Calculated properties

Task: estimate the r2SCAN+rVV10 result for AlSe (space group P$\bar{6}$2c).
Answer: crystallographic density D$_x$ 3.42 g/cm³, energy relative to the most stable decomposition products 19 meV atom⁻¹ and cohesion energy 4.03 eV/atom

Q: What does r2SCAN+rVV10 give for the (20-3) surface of Bi2Ti5O13 (space group P-1)?
A: The ionization potential is 6.18 eV.